DFT results

crystal	space group	system	functional	remark	result
acetylacetone (enol) adsorbed on amorphous SiO2 with 2.1 OSiMe3 and 2.1 OH per nm²	-	0.69 intact molecules per nm²	RPBE-D3//r2SCAN+rVV10	not checked against measurements; one small patch, and a learned potential made the glass; the surface is metastable, as it has a lower form; at best metastable, as a reacted form is lower in r2SCAN+rVV10	adsorption energy, defined as E(adsorbate/surface) − E(surface) − E(free adsorbate) -0.66 eV
bare Pd(111) surface	-	surface Pd atom (bonded to 9 Pd, and to Cl of the adsorbate; level with the adsorbate-free surface's top heavy atom; one of 3 alike) beside the adsorbed product of the step MoO2Cl2 → MoO2Cl* + Cl*, adsorbed at an areal density of 0.95/nm²	r2SCAN on r2SCAN+rVV10 geometries	the product may have lower forms	ground-state q$_{Bader}$(Pd) 0.09 e; Bader charge of Pd with the core hole (hole charge included) 0.26 e
non-crystalline In–Ga–Zn oxide with [In]:[Ga]:[Zn] = 1:3:2	-	O atom (bonded to 1 In and 2 Ga; 3.01 Å from the defect) at an O vacancy (charge 0; the missing O was bonded to 1 In, 1 Ga and 2 Zn; nearest metals Ga at 1.5 Å, Zn at 1.5 Å, Zn at 2.3 Å, In at 2.7 Å and Ga at 3.4 Å)	r²SCAN	not checked against measurements; a learned potential made the glass; with the core hole its sign may differ	initial-state contribution to the O 1s binding energy shift from the average over O atoms in the defect-free film 0.25 eV; initial-state chemical shift of the O 1s XPS binding energy from the same atom's defect-free value 0.17 eV
Al(N(CH$_{3}$)$_{2}$)2F on Al-terminated Al$_{3}$Ti(110)	-	-	detailed balance with unit sticking on optB88-vdW//rev-vdW-DF2	the same calculation in rev-vdW-DF2 missed its lab check on binding energies	log10 of the rate constant for desorption in s⁻¹ at 200 °C -9.8; log10 of the rate constant for desorption in s⁻¹ at 300 °C -4.6; log10 of the rate constant for desorption in s⁻¹ at 400 °C -1.0
gas-phase dissociation Sn(iPr)(NMe2)⁺ → Sn(iPr) + NMe2⁺	-	-	ωB97M-V//ωB97X-D3(BJ)	not checked against measurements; a ground state's spin is unsure; the ion is taken intact, though it has a lower isomer	reaction energy for dissociation at 0 K 4.27 eV
Mo	Im$\bar{3}$m	N-O interstitial pair, supercell size: 108 sites	r²SCAN	not checked against measurements; the interaction reaches far, so further shells and periodic images may matter; only an order of magnitude, with no vibrational entropy	base-10 logarithm of the mass-action constant for pair formation at 100 °C (dilute solution, concentrations per host atom) 7.8; base-10 logarithm of the mass-action constant for pair formation at 400 °C (dilute solution, concentrations per host atom) 4.5
hydrogen interstitial (H_i) in amorphous In-Ga oxide with In:Ga = 1:5	-	180-atom supercell, sample 4	DD-PBE0 + transition-state theory with r2SCAN prefactors	a learned potential made the glass; the activation energy is too high, to judge by measurements	log10 of the defect diffusion coefficient in cm²/s for charge state +1 at 100 °C -19.7; log10 of the defect diffusion coefficient in cm²/s for charge state +1 at 200 °C -15.7; log10 of the defect diffusion coefficient in cm²/s for charge state +1 at 300 °C -13.1; log10 of the defect diffusion coefficient in cm²/s for charge state +1 at 400 °C -11.3
non-crystalline Ta$_{2}$O$_{5}$ with 4.7 surface OH groups per square nanometer	-	reaction [C6H6N]* + MoCl5 → Cl* + [C6H6N]MoCl4 at a full inhibitor layer of aniline (bound by aniline + OH* → C6H6N* + H2O; 3.9 per nm²), less one molecule per cell,, surface cell area 1.27 nm², p = 10 Pa	transition-state theory on optB88-vdW//r2SCAN+rVV10	not checked against measurements; an unconfirmed saddle; in the adsorbed product the ligand only bridges to the surface; one patch of a glass that a learned potential made; the slab has a lower form; with estimated vibrations	log10 of the back-reaction rate constant in s⁻¹ at 400 °C 11.9